Computed values

1. Sc3Ir2Zn (P4/mmm), neutral Ir-on-Sc antisite (14-fold site), 24-atom cell: r²SCAN+SOC density of states within about 0.4 eV of the Fermi energy 0.396 states/eV per atom